Computed values

We ran transition-state theory with Eckart tunneling on r2SCAN-D4//ωB97X-D3(BJ) on the gas-phase ligand exchange Ir(EtCp)(chd) + Al(CH3)3 → Ir(CH3)(chd) + Al(EtCp)(CH3)2 (chd: 1,3-cyclohexadiene) (remark: not checked against measurements; in ωB97M-V at 300 °C it's limited by the products' separation, so only an upper bound) and found that its base-10 logarithm of the limiting high-pressure rate constant k∞ in cm³ molecule⁻¹ s⁻¹ at 100 °C is -31.3, its base-10 logarithm of the limiting high-pressure rate constant k∞ in cm³ molecule⁻¹ s⁻¹ at 200 °C is -26.4, its base-10 logarithm of the limiting high-pressure rate constant k∞ in cm³ molecule⁻¹ s⁻¹ at 300 °C is -23.9 and its base-10 logarithm of the limiting high-pressure rate constant k∞ in cm³ molecule⁻¹ s⁻¹ at 400 °C is -22.7.
When a Ta-on-Al substitution in ordered In0.75Al0.25As in P-43m, #215 (alloy with ordered site occupancies) is calculated with HSE06, the zero-phonon line energy E_ZPL for capture of an electron by the defect with charge +2 is 0.57 eV, the Franck-Condon shift dFC for capture of an electron by a center of charge +2 is 0.10 eV, the mean energy of the phonons coupled to electron capture by a center of charge +2 is 24 meV, the lower-bound estimate of the Huang–Rhys parameter S for electron trapping in charge state +2 is 4.1, the classical nonradiative multiphonon (NMP) barrier for electron capture in charge state +2 is 0.55 eV and the PL band maximum ħω_max for radiative capture of a CBM electron in charge state +2 is 0.47 eV.